According to BEEF-vdW, Rh4SiP [R-3m] has a density of electronic states g(E) within roughly 0.4 eV on either side of the Fermi level of 0.577 states/eV per atom.
According to r2SCAN meta-GGA, the Au_Ru defect (site 3 of 5) in IrRu9 [P-6m2, #187] (2.78% Au-doped) (remark: doubtful: the average over energy may be far from the value at the Fermi level itself, and can even change the other way) has a density of electronic states g(E) within roughly 0.4 eV on either side of the Fermi level of 0.836 states/eV per atom.
According to WC, anti-CdI2-type Ta2C has a density of electronic states g(E) within roughly 0.4 eV on either side of the Fermi level of 0.290 states/eV per atom.
At the WC level, BiCuBa(110) surface [I4_1md, #109] (slab thickness = 10.0 Å) shows an ionization potential (IP) of 3.1 eV.
At the DFT-LDA level, ordered Ag2Te0.5Se2.5 [I4/m, #87] (remark: doubtful: it includes the strain energy of another functional's geometry) shows a formation energy of 0.0 eV atom⁻¹.
At the HSE06 hybrid DFT level, ordered Mg0.25Zn0.75Se0.75Te0.25(11-20) surface [R3m, #160] (slab thickness = 4.1 Å) shows a calculated energy band gap of 3.5 eV.
According to DFT (PBEsol), Ir2Nb(001) surface [I4_1/amd, #141] (slab thickness = 6.0 Å) has a density of electronic states g(E) within roughly 0.2 eV on either side of the Fermi level of 1.056 states/eV per atom.
According to DFT-LDA, Cr2Ti2CN3(11-20) surface [R-3m, #166] (slab thickness = 7.4 Å) (remark: doubtful: it includes the strain energy of another functional's geometry) has an E_surf of 2.6 J/m2.
At the MS-PBEl level, the Bi_Te defect in ordered PtSe1.5Te0.5 [P2/m, #10] (1 in every 4 substituted) shows a density of electronic states g(E) within roughly 0.4 eV on either side of the Fermi level of 0.250 states/eV per atom.
According to DFT (PBEsol), RuCoYGe2(100) surface [I-4m2, #119] (slab thickness = 4.0 Å) (remark: doubtful) has a maximum site-projected spin moment of 0.665 μ_B.
According to r2SCAN meta-GGA, the Bi_W defect in wolframite-type WMgO4 (1 in every 8 substituted) has an a-axis length of 4.702 angstrom, a lattice parameter b of 5.714 angstrom, a unit cell dimension c of 4.965 angstrom, a mean dopant-site bond length (CN = 6) of 2.091 angstrom and a relative change in volume per atom of 1.701 %.
According to r2SCAN meta-GGA, Zr4N5 [C2/m] has a cell volume per atom of 13 A^3/atom.
At the r2SCAN meta-GGA level, the neutral V_Ag defect in Ag3Pd2Pt [P-3m1, #164] (supercell of 36 atoms) shows an average outward breathing displacement of the defect's nearest neighbours of -0.044 angstrom and a maximum host-atom displacement Δr_max of 0.102 angstrom.
According to SevenNet-l3i5 (machine-learned potential), the Cu_Cr defect in CrMo7 [R-3m, #166] (1 in every 4 substituted) has a substitution energy of 1.0 eV.
According to PBEsol+D3, the Pb_Ge defect (site 2 of 2) in ZnBeGe2N4 [I-4, #82] (1 in every 10 substituted) (remark: doubtful: it includes the strain energy of another functional's geometry) has a substitution energy of 3.1 eV.
According to r2SCAN meta-GGA, the (001) surface of CaPtGe [P213] (9.6 Å film) has a density of electronic states g(E) within roughly 0.2 eV on either side of the Fermi level of 0.503 states/eV per atom.
According to DFT (PBEsol), Nb2V3Ta9 [P1, #1] has a calculated energy band gap of 0.0 eV.
At the HSE06 hybrid DFT level, the Cl_F defect (site 2 of 3) in CrF5 [C2/c, #15] (1 in every 30 substituted) (remark: doubtful: it includes the strain energy of another functional's geometry) shows a substitution energy of 1.8 eV.
According to optPBE-vdW, the (001) surface of VCr3 [Cmcm] (4.0 Å film) (remark: doubtful: it includes the strain energy of another functional's geometry) has an E_surf of 3.2 J/m2.
At the DFT (PBEsol) level, SnLaMg2Ge [I4mm, #107] shows an incompressibility of 58 GPa.
According to AM05, cubic KCdF3 [Pm-3m] has a calculated energy band gap of 2.9 eV.
At the DFT (PBEsol) level, NiCo2Fe [P4mm, #99] shows a formation energy of 0.0 eV atom⁻¹.
According to r2SCAN meta-GGA, the neutral V_Mo defect (site 4 of 7) in Mo13Ta2 [P-1, #2] (supercell of 30 atoms, under molybdenum-rich conditions) has a defect formation energy of 3.6 eV.
According to DFT (PBEsol), ordered RbNaCdTe0.5Se1.5 [Pm, #6] has a mean interatomic distance between tellurium and its 4 nearest neighbouring atoms of 2.957 angstrom and a mean interatomic distance between selenium and its 4 nearest neighbouring atoms of 2.789 angstrom.
At the r2SCAN meta-GGA level, a neutral Si vacancy in YRuSi [P4/nmm] (24-atom cell) shows an average outward breathing displacement of the defect's nearest neighbours of 0.015 angstrom and a maximum host-atom displacement Δr_max of 0.082 angstrom.
According to HSE06 hybrid DFT, a neutral O interstitial in Ti2TaW2N5 [P3m1] (40-atom cell) has a density of electronic states g(E) within roughly 0.4 eV on either side of the Fermi level of 0.286 states/eV per atom.
At the r2SCAN+rVV10 level, TlOCl [Pmmn, #59] shows a cell volume per atom of 21 A^3/atom.
At the rMS-RPBEl level, the Ag_Pd defect (site 4 of 4) in BiPd9Fe2 [P4/mmm, #123] (1 in every 18 substituted) shows a density of electronic states g(E) within roughly 0.4 eV on either side of the Fermi level of 0.717 states/eV per atom, a spin polarization near the Fermi level of -39.98 %, a net μ_spin per cell of 18.14 μ_B and a maximum site-projected spin moment of 3.515 μ_B.
According to r2SCAN meta-GGA, a neutral Li interstitial in SnSi5 [Cmc21] (36-atom cell) has a maximum host-atom displacement Δr_max of 0.032 angstrom.
According to r2SCAN meta-GGA, La2UO6 [P-3m1, #164] has a formation energy of -3.6 eV atom⁻¹.
At the SevenNet-l3i5 (machine-learned potential) level, Sr2NF [Fd-3m, #227] shows an incompressibility of 53 GPa.
According to MACE-MPA-0 (machine-learned potential), Al5Ni2Co2Rh [P4/mmm, #123] has a min. optical phonon freq. at Γ (imag. as negative) of 87.04 1/cm.